Calculated properties

Task: estimate the LDA result for MnCo3Fe2Ni2 (P-4m2) (remark: not the ground state; doubtful).
Answer: density of states within about 0.2 eV of the Fermi level 0.978 states/eV per atom, spin polarisation near the Fermi level -29.23 %, shear modulus (Hill average) 135.2 GPa, Young's modulus (Hill average) 341.2 GPa, elastic constant C11 354.0 GPa and elastic constant C12 195.8 GPa

Task: estimate the PBEsol result for NiAgCu<sub>6</sub> (P2/m).
Answer: density of states within about 0.2 eV of the Fermi level 0.370 states/eV per atom